crystal	symmetry	case	functional	remark	result
BeCdSe2	Pmc21	-	HSE12s	-	computed direct band gap 2.582 eV
Pb2SnS2Te	P-3m1	neutral Te-on-S antisite, 24-atom cell, from the pure elements	DFT-LDA	doubtful: it includes the strain energy of another functional's geometry	defect formation energy 0.31 eV
tetragonal Pt3Al	P4/mbm	Ag dopant on a Pt site (Ag_Pt) (site 2 of 3), on 1 of 24 sublattice sites	DFT (PBEsol)	-	DOS within ~0.4 eV of EF 0.490 states/eV per atom
GaSF	R3m	-	r2SCAN meta-GGA	-	computed direct band gap 3.983 eV